r²SCAN predicts that Cs2RbYF6 [#14] has a density of 4.12 g/cm³ and an E_coh of 4.73 eV/atom.
PBE gives CuFeF5 [#2] a density of 3.92 g/cm³, a decomposition energy ΔEd (compound minus competing phases) of 52 meV/atom and an E_coh of 3.88 eV/atom.